We ran r2SCAN+rVV10 on one rhodium atom on an unsupported 1T-phase HfSe2 monolayer with one selenium vacancy on the upper side (adsorbed from above) (remark: the spin state depends on the k-mesh) and found that its Rh magnetic moment (Hirshfeld) is 0.02 Bohr magnetons and its M_tot is 1 Bohr magnetons.
We ran harmonic transition-state theory on rev-vdW-DF2 on the elementary step MoOCl2* → MoOCl* + Cl* on Si-terminated MoSi2(10-11) (hexagonal phase) (remark: this method missed its lab check on barriers) and found that its lg(k_fwd/s⁻¹) at 200 °C is 3.2, its lg(k_fwd/s⁻¹) at 300 °C is 4.9, its lg(k_fwd/s⁻¹) at 400 °C is 6.1 and its log10 of the site-normalized backward rate constant in s⁻¹ at unit coverages, 300 °C is 4.7.
We ran harmonic transition-state theory on r2SCAN+rVV10//rev-vdW-DF2 on the reaction AlCl2I* → AlClI* + Cl* on Al/Ni-terminated NiAl(110) (remark: the same calculation in rev-vdW-DF2 missed its lab check on barriers) and found that its log10 of the site-normalized backward rate constant in s⁻¹ at unit coverages, 300 °C is 9.8 and its log10 of the reactive uptake coefficient per gas-surface collision at T = 300 °C is 0.0.
We ran PBEsol + dilute-defect thermodynamics on an Al vacancy (V_{Al}) in Al8Mo3 in C2/m (β = 101° cell setting, Wyckoff site with 4 equivalent positions per conventional cell, site symmetry m, lowest among such forms found) (remark: the same calculation in r2SCAN missed its lab check on diffusion in compounds) and found that its E_f^eff (300 °C, stoichiometric) is 2.11 eV, its E_f^eff (300 °C, 0.2 at.% excess Al) is 2.61 eV and its E_f^eff (300 °C, 0.2 at.% excess Mo) is 1.64 eV.